DFT results

| Compound | Space group | Case | Functional | Volume [Å³ per atom] |
|---|---|---|---|---|
| tetragonal InAl4N2P3 | I-4m2, #119 | - | MACE-MPA-0 (machine-learned potential) | 16.7 |
| orthorhombic GeSi5 | Fmm2, #42 | - | DFT (PBEsol) | 21.6 |
| tetragonal CuGaSnSe4 | I-4, #82 | under biaxial strain of +2% in the (001) plane | DFT (PBEsol) | 24.8 |
| Co3Ga2Al | I4/mmm | I4/mmm order with 56% unlike pairs | DFT (r2SCAN) | 11.4 |